Calculated properties

formula  system  method  remark  E(pre-reaction complex) − E(empty glass) − E(free molecule) [eV]
porous organosilicate glass (SiCOH) with two methyl groups to three Si (modelled as Si27C18O45H54)  reaction Si-O + NH3 → Si-NH2 + H-O of one molecule with one Si-O bond, at one 1.64 Å bond picked for a low transition state, with the attacked Si bonded to 3 O and 1 C, and the leaving O to 2 Si at an angle of 128° to the bond  PBE0-D3(BJ) on r²SCAN+rVV10 geometries  not checked against measurements; the glass is a bond-switching model  -0.08
a-SiCN:H (39 at.% H, Si36N22C28H54)  reaction Si-N + CH3OH → Si-OCH3 + H-N of one molecule with one Si-N bond, Si bonded to 2 N and 2 C is attacked and N bonded to 1 H and 2 Si leaves, its remaining bonds at 116° and 118° to the one 1.77 Å bond chosen for a low TS  r²SCAN on r²SCAN+rVV10 geometries  not checked against measurements; the glass is a bond-switching model  -0.26